Simulation summary

We ran r2SCAN+rVV10 on the reaction GeCl4(g) → GeCl3* + Cl* (dissociative adsorption) at the two atoms of the upper terrace's last dimer (bare Si and bare Si) on otherwise H-covered Si(001)-(2×1) with SB steps (rebonded) (slab model with a 4.73 nm² lateral cell) (remark: not checked against measurements) and found that its pre-reaction adsorption energy, negative when bound is -0.36 eV and its reaction energy ΔE, separated reactants → product is -3.18 eV.
We ran RPBE//r2SCAN+rVV10 on the reaction O-H* + FeCp2 → O-Fe(C5H5)* + CpH (first ligand exchange) on hydroxylated α-Al2O3(0001) surface (15.3 bridging OH nm⁻²) (slab model with a 1.37 nm² lateral cell) (remark: not checked against measurements) and found that its pre-reaction adsorption energy, negative when bound is 0.21 eV, its reaction energy from separated reactants to separated products is 2.33 eV, its reaction energy ΔE, separated reactants → separated products, at the most favorable site found is 1.97 eV, its energy of reaction from isolated reactants to adsorbed products, before any product desorbs is 2.61 eV and its desorption energy of the gaseous product is -0.27 eV.
We ran r2SCAN+rVV10 on the ligand transfer F* + Al(CH3)3 → CH3* + AlF(CH3)2, which hands CH3 to a top In atom (originally bonded to 3 O and 3 F) on fluorine-terminated bixbyite-type In2O3(111) with a F surface density of 3.4 nm⁻² (periodic surface cell, 1.78 nm² in area) (remark: not checked against measurements; the reagent may bind far more strongly at the surface's O) and found that its binding energy of the reactant on the surface before reaction (negative if bound) is -1.78 eV.
We ran RPBE//r2SCAN+rVV10 on the ligand transfer F* + SiCl2(CH3)2 → Cl* + SiFCl(CH3)2, which hands Cl to a top Li atom (originally bonded to 5 F) on LiF(100) (1.18 nm² cell) (remark: not checked against measurements) and found that its binding energy of the reactant on the surface before reaction (negative if bound) is 0.24 eV, its energy of reaction from the isolated reactants to the adsorbed products, without desorption is 1.04 eV and its net reaction energy including product desorption, relative to the separated reactants, for the lowest-energy surface form found is 0.04 eV.
We ran ωB97M-V//r2SCAN+rVV10 on the ligand transfer F* + GaCl3 → Cl* + GaFCl2, which hands Cl to a top Si atom (originally bonded to 3 O and 1 F) on amorphous SiO2 with 4.1 F/nm² (periodic surface cell, 1.45 nm² in area) (remark: not checked against measurements; one patch of a glass that a learned potential made; the surface is metastable, as it has a lower form) and found that its binding energy of the reactant on the surface before reaction (negative if bound) is -0.71 eV, its reaction energy from the separated reactants to the separated products is 0.91 eV, its energy of reaction from the isolated reactants to the adsorbed products, without desorption is -0.11 eV and its product desorption energy is 1.02 eV.
We ran rev-vdW-DF2//r2SCAN+rVV10 on the reaction Si2H6(g) → SiH3* + SiH3* (dissociative adsorption; SiH3 goes to the Ga atom and SiH3 to the As atom) at two bonded surface atoms (bare Ga and bare As) on clean (2×2)-reconstructed GaAs(111)A surface (slab model with a 1.66 nm² lateral cell) (remark: not checked against measurements) and found that its pre-reaction adsorption energy, negative when bound is -0.33 eV and its reaction energy ΔE, separated reactants → product is -0.13 eV.
When the reaction O-TaCl4* + H2O → O-TaCl3(OH)* + HCl (co-reactant's ligand exchange; following O-H* + TaCl5 → O-TaCl4* + HCl; the grafted Ta is bonded to two O of the surface; one surface proton has also moved) on hydroxylated hexagonal La2O3(0001) with a surface OH concentration of 10.0 × 10¹⁴ cm⁻² (slab model with a 1.20 nm² lateral cell) is calculated with rev-vdW-DF2//r2SCAN+rVV10 (remark: not checked against measurements; that state lies past the path's highest saddle), the pre-reaction adsorption energy, negative when bound is -0.76 eV.
When the etch step (*Ge)(*Si)GeCl2 + HCl(g) → (*Ge)GeCl3 + *SiH (HCl breaking the Ge-Si back bond; once the site has reacted with 1 HCl) on Si0.5Ge0.5(100)(2×1) with two Cl per dimer (one on each atom) (at the Ge initially bonded to Cl at 2.17 and 2.18 Å, Si at 2.41 Å and Ge at 2.45 Å, breaking its 2.41 Å bond, 1.22 nm² cell) is calculated with HSE06-D3(BJ)//r2SCAN+rVV10 with a CCSD(T) cluster correction (remark: not checked against measurements; includes the strain of a crowded layer; one random arrangement of the alloy), the initial-state adsorption energy E_ad (negative for binding) is -0.17 eV and the ΔE (separated reactants → product) is -0.26 eV.
We ran r2SCAN+rVV10 on the ligand transfer F* + PCl3 → Cl* + PFCl2, which hands Cl to a top Hf atom (originally bonded to 5 F and 3 O) on fluorinated (-111) surface of monoclinic HfO2 with 18.3 F atoms per nm² (periodic surface cell, 1.31 nm² in area) (remark: not checked against measurements; the starting site has a lower form; the surface is metastable, as it has a lower form) and found that its binding energy of the reactant on the surface before reaction (negative if bound) is -0.56 eV, its energy of reaction from the isolated reactants to the adsorbed products, without desorption is 0.14 eV and its net reaction energy including product desorption, relative to the separated reactants, for the lowest-energy surface form found is 0.12 eV.
When the reaction C3H8(g) → CH(CH3)2* + H* (dissociative adsorption; CH(CH3)2 goes to the Al atom and H to the N atom) at two bonded surface atoms (bare Al and bare N) on adsorbate-free AlN(11-20) (simulation box cross-sectional area: 1.07 nm2) is calculated with RPBE//r2SCAN+rVV10 (remark: not checked against measurements), the reactant E_ad (negative for exothermic adsorption) is 0.20 eV and the product energy relative to the isolated reactants is 0.22 eV.
We ran HSE06-D3(BJ)//r2SCAN+rVV10 on the ligand transfer F* + ZrCl4 → Cl* + ZrFCl3, which hands Cl to a top La atom (originally bonded to 9 F) on LaF3(0001) (1.33 nm² cell) (remark: not checked against measurements) and found that its binding energy of the reactant on the surface before reaction (negative if bound) is -2.17 eV, its reaction energy from the separated reactants to the separated products is -0.43 eV, its energy of reaction from the isolated reactants to the adsorbed products, without desorption is -2.24 eV and its product desorption energy is 1.81 eV.
When the reaction SiCl4 → SiCl3* + Cl* (dissociative adsorption) on clean Ge(100)-p(2×2) with buckled dimers (slab model with a 1.28 nm² lateral cell) is calculated with RPBE//r2SCAN+rVV10 (remark: not checked against measurements), the pre-reaction adsorption energy, negative when bound is 0.32 eV, the reaction energy ΔE, separated reactants → product is -0.57 eV and the reaction energy ΔE, separated reactants → product, at the most favorable site found is -0.74 eV.
When the reaction AlCl3(g) → AlCl2* + Cl* (dissociative adsorption; AlCl2 goes to the N rest atom and Cl to the In adatom) at an adatom and the nearest rest atom (bare In and bare N) on bare InN(000-1)-2×2 surface with In adatoms (slab model with a 1.30 nm² lateral cell) is calculated with HSE06-D3(BJ)//r2SCAN+rVV10 (remark: not checked against measurements), the pre-reaction adsorption energy, negative when bound is -4.84 eV and the reaction energy ΔE, separated reactants → product is -5.01 eV.
We ran rev-vdW-DF2//r2SCAN+rVV10 on the reaction O-InCl2* + H2O → O-InCl(OH)* + HCl (co-reactant's ligand exchange; following O-H* + InCl3 → O-InCl2* + HCl; the grafted In is bonded to one O and one OH of the surface) on hydroxylated rutile SnO2(110) with terminal OH at 4.7 nm⁻² and bridging OH at 4.7 nm⁻² (slab model with a 1.29 nm² lateral cell) (remark: not checked against measurements; sensitive to the slab's thickness) and found that its pre-reaction adsorption energy, negative when bound is -0.84 eV, its reaction energy ΔE, separated reactants → separated products, at the most favorable site found is 0.46 eV and its energy of reaction from isolated reactants to adsorbed products, before any product desorbs is 0.19 eV.
When the ligand transfer F* + AlCl(CH3)2 → CH3* + AlFCl(CH3), which hands CH3 to a top Al atom (originally bonded to 6 F; already with 2 CH3 in place of as many F) on α-AlF3(01-12) at its sixfold site (1.92 nm² cell) is calculated with r2SCAN+rVV10 (remark: not checked against measurements), the binding energy of the reactant on the surface before reaction (negative if bound) is -2.11 eV.
We ran r2SCAN+rVV10 on the etch step (*N)2(*NH)Si(NH2) + HF(g) → (*N)(*NH)SiF(NH2) + *NH (HF breaking the Si-N back bond (to *N), with a neighbouring group of the surface as the proton's relay) on amorphous Si3N4 slab bearing 4.3 NH2 and 4.3 NH per square nanometer of surface (surface Si with pre-reaction bonds to N of 1.71, 1.71, 1.81 and 1.85 Å, of which the 1.85 Å one breaks, lateral cell area 1.16 nm²) (remark: not checked against measurements; a proton is already shared or passed in the adsorbed state; one patch of a glass that a learned potential made; one site of one small amorphous model; the surface is metastable, as it has a lower form) and found that its initial-state adsorption energy E_ad (negative for binding) is -0.93 eV.
We ran RPBE//r2SCAN+rVV10 on the reaction N2H4 → NHNH2* + H* (dissociative adsorption) on clean aluminum (111) surface (slab model with a 1.10 nm² lateral cell) (remark: not checked against measurements) and found that its pre-reaction adsorption energy, negative when bound is -0.37 eV and its reaction energy ΔE, separated reactants → product is -0.32 eV.
When the ligand transfer F* + SiCl4 → Cl* + SiFCl3, which hands Cl to a top Sc atom (originally bonded to 6 F) on ScF3(100) at its sixfold site (1.62 nm² cell) is calculated with ωB97M-V//r2SCAN+rVV10 (remark: not checked against measurements), the binding energy of the reactant on the surface before reaction (negative if bound) is -0.67 eV, the reaction energy from the separated reactants to the separated products is -0.54 eV, the energy of reaction from the isolated reactants to the adsorbed products, without desorption is -1.19 eV and the product desorption energy is 0.65 eV.
We ran HSE06-D3(BJ)//r2SCAN+rVV10 on the ligand transfer F* + GaCl3 → Cl* + GaFCl2, which hands Cl to a top Al atom (originally bonded to 4 F and 2 O) on amorphous AlOF (a-AlOF) (periodic surface cell, 1.39 nm² in area) (remark: not checked against measurements; one site of one small amorphous model; the starting site has a lower form) and found that its binding energy of the reactant on the surface before reaction (negative if bound) is -1.50 eV and its reaction energy from the separated reactants to the separated products is 0.62 eV.
When the ligand transfer Cl* + Hhfac → hfac* + HCl, which hands hfac to a top Cu atom (originally bonded to 3 Cl) on CuCl(110) (1.60 nm² cell) is calculated with RPBE//r2SCAN+rVV10 (remark: not checked against measurements; the whole slab distorted, so it may not be the real surface), the binding energy of the reactant on the surface before reaction (negative if bound) is 0.61 eV and the net reaction energy including product desorption, relative to the separated reactants, for the lowest-energy surface form found is 1.44 eV.
We ran r2SCAN+rVV10 on the reaction AsH3(g) + Cl* → AsH2* + HCl(g) (exchange with a surface group; the molecule's H atom bonds to the surface group's Cl atom, and the rest of the molecule stays on the surface) at a surface Ga atom on otherwise unpassivated GaSb(110) surface (H on an adjacent Sb, 1.58 nm² surface cell) (remark: not checked against measurements) and found that its pre-reaction adsorption energy, negative when bound is -0.80 eV, its reaction energy from separated reactants to separated products is 0.55 eV, its energy of reaction from isolated reactants to adsorbed products, before any product desorbs is -0.01 eV and its desorption energy of the gaseous product is 0.56 eV.
When the reaction Ga(CH3)3(g) → Ga(CH3)2* + CH3* (dissociative adsorption; Ga(CH3)2 goes to the N atom and CH3 to the Ga atom) at two top atoms that face each other across a trough (bare Ga and bare N) on clean (10-10)-oriented GaN surface (slab model with a 1.32 nm² lateral cell) is calculated with HSE06-D3(BJ)//r2SCAN+rVV10 (remark: not checked against measurements), the pre-reaction adsorption energy, negative when bound is -1.79 eV and the reaction energy ΔE, separated reactants → product is -2.12 eV.
We ran HSE06-D3(BJ)//r2SCAN+rVV10 on the reaction SiH3Cl(g) → SiH2Cl* + H* (dissociative adsorption; SiH2Cl goes to the Sn atom and H to the Ge atom) at neighbouring atoms of two dimers in one row (bare Ge and bare Sn) on clean Ge(001)-(2×1) (slab model with a 2.56 nm² lateral cell) (remark: not checked against measurements) and found that its pre-reaction adsorption energy, negative when bound is -0.55 eV and its reaction energy ΔE, separated reactants → product is -1.02 eV.
When the etch step HCl(g) → Cl (on 1 Zr) + H (on 1 O), with the surface's Zr-F, Zr-F and Zr-F formed, and F-Zr, Zr-F and Zr-F parted (HCl splitting its H-Cl bond, starting over Zr and O) on fluorinated monoclinic ZrO2(-111), with 18.0 F per nm² (1.33 nm² cell) is calculated with r2SCAN+rVV10 (remark: not checked against measurements; the surface is metastable, as it has a lower form), the initial-state adsorption energy E_ad (negative for binding) is -0.39 eV and the ΔE (separated reactants → product) is 0.49 eV.
We ran rev-vdW-DF2//r2SCAN+rVV10 on the reaction AsH2C(CH3)3(g) + Cl* → AsHC(CH3)3* + HCl(g) (exchange with a surface group; the molecule's H atom bonds to the surface group's Cl atom, and the rest of the molecule stays on the surface) at a surface In atom on otherwise unpassivated InP(110) surface (H on an adjacent P, 1.47 nm² surface cell) (remark: not checked against measurements) and found that its pre-reaction adsorption energy, negative when bound is -0.89 eV and its reaction energy from separated reactants to separated products is 0.62 eV.
When the ligand transfer F* + HI → I* + HF, which hands I to a top Hf atom (originally bonded to 6 F) on amorphous HfF4 (a-HfF4) (periodic surface cell, 1.39 nm² in area) is calculated with rev-vdW-DF2//r2SCAN+rVV10 (remark: not checked against measurements; one site of one small amorphous model), the binding energy of the reactant on the surface before reaction (negative if bound) is -0.35 eV, the reaction energy from the separated reactants to the separated products is 0.37 eV, the energy of reaction from the isolated reactants to the adsorbed products, without desorption is 0.06 eV and the product desorption energy is 0.30 eV.
When the reaction N2H4 → NH2* + NH2* (dissociative adsorption) on clean copper (100) surface (slab model with a 1.01 nm² lateral cell) is calculated with RPBE//r2SCAN+rVV10 (remark: not checked against measurements), the pre-reaction adsorption energy, negative when bound is -0.20 eV and the reaction energy ΔE, separated reactants → product is -1.48 eV.
When the reaction GeH4(g) → GeH3* + H* (dissociative adsorption) at the two atoms of one dimer (bare Si and bare Si) on 3C-SiC(001)-2×1 with H on all other surface sites (slab model with a 1.52 nm² lateral cell) is calculated with rev-vdW-DF2//r2SCAN+rVV10 (remark: not checked against measurements), the pre-reaction adsorption energy, negative when bound is -0.46 eV and the reaction energy ΔE, separated reactants → product is -2.92 eV.
When the etch step (*NH)2(*O)Si(OH) + HF(g) → (*NH)2(*O)SiF + H2O(g) (HF replacing OH) on amorphous Si2N2O with 1.7 NH2, 3.4 OH and 3.4 NH per nm² (at the Si that starts bonded to O at 1.62, O at 1.66, N at 1.70 and N at 1.73 Å, whose 1.62 Å bond breaks, 1.18 nm² cell) is calculated with r2SCAN+rVV10 (remark: not checked against measurements; one patch of a glass that a learned potential made; one site of one small amorphous model; the surface is metastable, as it has a lower form), the initial-state adsorption energy E_ad (negative for binding) is -0.87 eV.
We ran rev-vdW-DF2//r2SCAN+rVV10 on the reaction PH3(g) + Cl* → PH2* + HCl(g) (exchange with a surface group; the molecule's H atom bonds to the surface group's Cl atom, and the rest of the molecule stays on the surface) at a surface Ga atom on otherwise clean GaP(001) with the 2×4 mixed-dimer reconstruction (H on an adjacent P atom, 2.36 nm² surface cell) (remark: not checked against measurements) and found that its reactant E_ad (negative for exothermic adsorption) is -0.63 eV, its reaction energy from separated reactants to separated products is 0.66 eV, its E(adsorbed products before desorption) − E(separated reactants) is 0.42 eV and its desorption energy of the gas-phase product is 0.24 eV.
When the reaction Ga(CH3)3(g) → Ga(CH3)2* + CH3* (dissociative adsorption; Ga(CH3)2 goes to the Sb atom and CH3 to the Ga atom) at two bonded surface atoms (bare Ga and bare Sb) on clean (110)-oriented GaAs surface (slab model with a 1.35 nm² lateral cell) is calculated with RPBE//r2SCAN+rVV10 (remark: not checked against measurements), the pre-reaction adsorption energy, negative when bound is 0.29 eV and the reaction energy ΔE, separated reactants → product is 0.07 eV.
When the reaction SiCl4 → SiCl3* + Cl* (dissociative adsorption) on bare wurtzite ZnO(10-10) (1.34 nm² cell) is calculated with RPBE//r2SCAN+rVV10 (remark: not checked against measurements), the reactant E_ad (negative for exothermic adsorption) is 0.33 eV, the product energy relative to the isolated reactants is -1.16 eV and the reaction energy from separated reactants to product at the most stable site found is -1.28 eV.